DFT results

SiO2 (space group P6322), -1% uniaxial strain along [1-100] by TM => m_e* 0.58 m₀ [lab value: SiO2 (amorphous): electron mass 0.5 m_e (film, tunnelling effective mass, thermally grown thin oxide, Fowler-Nordheim tunnelling)]
Hf2Mo (space group C2/m) by DFT-PBEsol => cell volume per atom 19 Å³ per atom
S2Se2Te3Zn7 (space group R3m) by DFT-PBEsol => harmonic mean of the directional hole effective masses 0.235 m₀
Bi2Se6Sr3 (space group R-3m), uniaxial [1-100] strain of +1.2% by r2SCAN+D3(BJ) => harmonic mean of the directional hole effective masses 0.648 m₀, strain energy per atom 0.786 meV/atom, tension-positive uniaxial stress 0.749 GPa
VCl3, sheet by HSEsol => magnetization M 0.5 μB per atom
O8U3 (space group Cmmm), initial structure: C222 by OFR2 (remark: doubtful) => electronic DOS in a window of about ±0.4 eV centered on the Fermi energy 0.438 states/eV per atom, spin polarisation near the Fermi level 88.82 %
Ni2Si2Zr (space group I4/mmm), biaxial ε_∥ = -1%, (001) plane by TM => electronic DOS in a window of about ±0.2 eV centered on the Fermi energy 0.631 states/eV per atom, strain energy per atom 2.321 meV/atom, average in-plane stress (σ_xx + σ_yy)/2 (tensile > 0) -2.530 GPa
CuAu-I-type MnPd by AM05 (remark: doubtful: it includes the strain energy of another functional's geometry) => formation enthalpy -0.1 eV per atom
Cl6CsRe (space group R-3m), pressure: 1 GPa by DFT-r2SCAN => spin polarisation near the Fermi level 100 %, highest spin magnetic moment among all atomic sites 1.669 Bohr magnetons
NbV3 (space group Cmcm) by DFT-r2SCAN => cell volume per atom 15 Å³ per atom
IrLaPd (space group Imma), biaxial ε_∥ = +1.5%, (001) plane by DFT-r2SCAN => cell volume per atom 20 Å³ per atom
InPSeZn (space group R3m) by AM05 => computed VBM–CBM gap 0.9 eV